When FeCo3Sc2 in P63/mmc, no. 194 is calculated with HSE06, the electronic DOS in a window of about ±0.4 eV centered on the Fermi energy is 0.440 states/eV per atom, the DOS spin polarization near E_F is -15.69 % and the maximum spin magnetic moment on a single atom is 3.082 μB.
When CuLiPb2S2F2 in P-4m2, no. 115 (-3.6% biaxial strain in the (001) plane, other dimensions held) is calculated with HSE06, the computed smallest direct gap is 2.415 eV, the directionally averaged hole effective mass (harmonic mean) is 0.753 m0, the total energy per atom referenced to zero strain is 25.88 meV per atom and the mean in-plane stress (negative in compression) is -6.902 GPa.
When AlCu2Ta in P63/mmc, no. 194 is calculated with LAK (remark: doubtful: it includes the strain energy of another functional's geometry), the formation energy from the elements is -0.01 eV atom⁻¹.
When AlAu3 in I4/mcm, no. 140 is calculated with HSE06, the electronic DOS in a window of about ±0.4 eV centered on the Fermi energy is 0.196 states/eV per atom.
We ran mTASK on ordered In2P0.5Sb0.5Bi in I-4, no. 82 and found that its computed bandgap energy is 0.00 eV.
We ran evGW0@r2SCAN on chalcopyrite zinc silicon phosphide in I-42d, no. 122 (-2.4% biaxial strain in the (110) plane, other dimensions held) and found that its computed smallest direct gap is 1.801 eV. Experimentally, unstrained ZnSiP2 (chalcopyrite, I-42d) has a smallest direct gap of 2.98 eV (A transition, pseudodirect material).
When VTa2TiC3 in R3m, no. 160 is calculated with r²SCAN, the V/N is 11.6 Å^3/atom.
When Al2Mn7 in P-3m1, no. 164 is calculated with PBEsol (remark: doubtful), the density is 7.261 g/cc, the mean nearest-neighbour distance is 2.358 angstrom, the unit-cell parameter a is 3.975 angstrom, the lattice parameter c is 7.330 angstrom and the mean first-shell distance at the Mn site is 2.495 angstrom.
When alpha-Cu2BaSe2 (+3% biaxial strain in the (001) plane) is calculated with r²SCAN, the threshold energy for strong absorption (10 per micrometer) is 2.118 eV, the reflectance (589 nm) is 30.05 %, the refractive index n (λ = 589 nm) is 3.357, the 589 nm extinction coefficient is 0.462, the refractive index n (λ = 193 nm) is 2.215 and the 193 nm extinction coefficient is 1.980.
We ran rev-vdW-DF2 on tantalum oxytriiodide in C2/m, no. 12 and found that its computed bandgap energy is 0.99 eV.
We ran PBEsol on CrLiS2 in C2/m, no. 12 (at 1.5 GPa) and found that its computed bandgap energy is 0.73 eV.
We ran LDA on Cu7Nb6 in R-3m, no. 166 and found that its electronic DOS in a window of about ±0.4 eV centered on the Fermi energy is 0.994 states/eV per atom.